| formula | symmetry | system | method | remark | result |
|---|---|---|---|---|---|
| α-quartz silica | P3_221, trigonal | B_Si-N_O complex, charge -1, spin 1/2, about C1 symmetry, nucleus: O with 2 Si at 1.60 to 1.63 Å, 2.73 Å from the atom with the most spin, the higher in isotropic coupling's size of 2 such | r2SCAN on HSE06 geometries | in a test radical the isotropic part was over 25% off the all-electron value | isotropic ¹⁷O hyperfine coupling a -6.46 MHz; axial ¹⁷O hyperfine coupling b (A∥ = a + 2b) -5.79 MHz |
| monoclinic hafnium oxide | P2_1/c, monoclinic | Cr_Hf, charge +1, spin 1/2, about C1 symmetry, nucleus: O with 1 Cr at 1.83 Å and 2 Hf at 2.10 to 2.12 Å, 1.83 Å from the atom with the most spin | DD-PBE0 on HSE06 geometries | - | isotropic ¹⁷O hyperfine coupling a 4.16 MHz; axial ¹⁷O hyperfine coupling b (A∥ = a + 2b) -6.14 MHz; quadrupole coupling eQVzz/h of ¹⁷O -4.07 MHz; net spin on the atom (in its Voronoi cell) -0.019 electrons |